Simulation summary

PSeTi (Immm, no. 71) by DFT (r2SCAN) -> electronic density of states near the Fermi level (within about 0.2 eV) 0.171 states/eV per atom
Mg4NiRh3 (R-3m, no. 166) by LDA+SOC -> electronic density of states near the Fermi level (within about 0.2 eV) 0.530 states/eV per atom